According to r²SCAN, zirconium titanium oxide (ZrTi2O) in No. 65 has a volume of 15 Å³/atom. At the r²SCAN level, intermetallic RhZn3 in No. 221 shows a volume of 13 Å³/atom.